Computed values

crystal	case	method	remark	result
aqueous Al-N scission with the HF/H₃O⁺ pair as the etchant (Al(OH)₂(H₂O)-NHAl(OH)₂(H₂O) cluster for AlN)	3 further explicit waters, etchant at 1 mol/L, its parts already together, a path on which the metal first binds the new group	ωB97M-V/SMD//B3LYP-D4	this method missed its lab check; includes the metal's uptake of water; the metal may hold too few waters; forms with a further bridge, which can be much lower, were left out	G_rel of the reactant complex (RC) at 25 °C, with the infinitely separated reactants set to zero -76.2 kJ/mol; ΔG‡(TS1) vs. separated reactants (Al–F formation + H transfer, 25 °C) -16.8 kJ/mol; relative Gibbs energy ΔG of the intermediate (bond uncleaved, incoming non-water group bound to the metal, 25 °C, separated reactants as zero) -107.3 kJ/mol; G(TS2) − G(separated reactants) for Al–N bond breaking with H transfer at 25 °C -30.3 kJ/mol; Gibbs energy ΔG of the post-reactive complex relative to the reactants at infinite separation (25 °C) -127.8 kJ/mol
gas-phase dissociation InCl3(AsH3)⁺ (in loosely held pieces) → InCl2(AsH3) + Cl⁺	-	ωB97M-V//ωB97X-D3(BJ)	not checked against measurements; DFT may falsely share the charge between the ion's pieces	dissociation energy D_0 7.37 eV
reaction CHF₂CF₂CH₂F(g) + e⁻ → CHF₂CF₂CH₂(g) + F⁻(g)	parent molecule: 1,1,2,2,3-pentafluoropropane	PBE0-D3(BJ)//ωB97X-D3(BJ)	not checked against measurements	thermochemical reaction threshold ΔE(0 K) 1.33 eV
low-density amorphous structure of InGaZnO₄ at 5.24 grams per cubic centimetre	In atom (neighbours O at 2.02, 2.05, 2.06 and 2.14 Å; nearest metal Zn at 3.15 Å; 2.72 Å from the defect) at interstitial H (charge 0; as H on metal; nearest metals Zn at 1.8 Å, In at 2.4 Å, Zn at 2.6 Å, In at 2.7 Å and Zn at 2.8 Å)	LAK on r2SCAN geometries	a learned potential made the glass; the structure isn't a minimum in HSE06; the isotropic part lacks core polarization; this form is never the stable one in HSE06	¹¹⁵In isotropic hyperfine coupling constant -107 MHz; smallest-magnitude principal value of the ¹¹⁵In hyperfine tensor -104 MHz; middle eigenvalue of the In-115 hyperfine matrix (ordered by magnitude) -107 MHz; strongest principal hyperfine coupling to the indium-115 nucleus -109 MHz